Si-Cl cleavage in Si(SiH3)3-Cl by F⁻ (halogen-etched Si cluster model, aqueous), 4 extra explicit H2O, [etchant] = 1 M, associative pathway
functional: ωB97M-V/SMD//B3LYP-D4
remark: this method missed its lab check; no saddle was found, so a constrained structure stands in for it
Eel(TS2, Si–Cl cleavage) − Eel(separated reactants): -95.3 kJ/mol